Q: What does optB86b-vdW give for TaNbSe [P4/nmm, tetragonal] (remark: doubtful: it includes the strain energy of another functional's geometry)?
A: The energy of mixing from Ta2Se and Nb2Se in the P4/nmm structure is -33.57 meV/atom.